First-principles data

hybrid DFT (HSE06) run on Ta2NbVO10 (Pm) (remark: doubtful: it includes the strain energy of another functional's geometry) finished: mixing energy relative to TaNbO5 and TaVO5 in the P2/m structure = 17.72 meV/atom